{"compound": "niobium titanium vanadium oxide Nb2TiVO8", "space_group": "#65", "method": "MS0", "remark": "doubtful: it includes the strain energy of another functional's geometry", "E_f [eV per atom]": -2.9}
{"compound": "Nb1 Ni2 Se1 Te2", "space_group": "#11", "system": "2D form, thickness 1 layer", "method": "SCAN+rVV10", "remark": "doubtful: it includes the strain energy of another functional's geometry", "E_f [eV per atom]": -0.4}
{"compound": "molybdenum tungsten oxide MoW2O8", "space_group": "#38", "method": "r2SCAN+rVV10", "remark": "doubtful: it includes the strain energy of another functional's geometry", "E_f [eV per atom]": -2.2}
{"compound": "magnesium cobalt rhodium silicide Mg2CoRhSi", "space_group": "#26", "method": "LDA", "remark": "doubtful: it includes the strain energy of another functional's geometry", "E_f [eV per atom]": -0.5}
{"compound": "calcium tin selenide CaSn4Se6", "space_group": "#35", "method": "PET-OMat-S (machine-learned potential)", "E_f [eV per atom]": -0.6}
{"compound": "ordered In0.5Ga0.5S", "space_group": "#8", "method": "r2SCAN+D3(BJ)", "remark": "doubtful: it relaxed to a cell whose proportions differ from the given one's by over 8%", "E_f [eV per atom]": -0.7}
{"compound": "RuCuZn2", "space_group": "R-3m", "method": "r²SCAN", "E_f [eV per atom]": 0.0}
{"compound": "Pd-Cu compound Pd4Cu", "space_group": "#139", "method": "PET-OMat-S (machine-learned potential)", "E_f [eV per atom]": -0.1}
{"compound": "AgHg2InSe4", "space_group": "I-42m", "method": "r²SCAN", "E_f [eV per atom]": -0.4}
{"compound": "Fe1 P1 Se1", "space_group": "#14", "method": "HSE", "E_f [eV per atom]": -0.1}
{"compound": "Ti-Zn-Sn compound Ti2ZnSn", "space_group": "#139", "method": "GGA-PBEsol", "E_f [eV per atom]": -0.3}
{"compound": "scandium tungsten nitride ScWN3", "space_group": "#11", "method": "HSE", "E_f [eV per atom]": -1.0}